DFT results

compound & system & theory & remark & Sc(film)–Ru(electrode) contacts per unit interface area [per nm²] & min. contact length (film Sc to electrode Ru) [Å] & mean contact distance between the film's scandium and the electrode's ruthenium atoms [Å] \\
\hline
(0001)-oriented wurtzite-type Al$_{0.67}$Sc$_{0.33}$N between Ru(0001) electrodes at zero bias & 6 cation planes thick, ordered alloy with zigzag chains of the rarer cation, hcp Ru strained to fit the film, abrupt single-domain model, at the interface that the polarization points away from & r2SCAN+rVV10 & not checked against measurements & 13.3 & 2.69 & 3.13 \\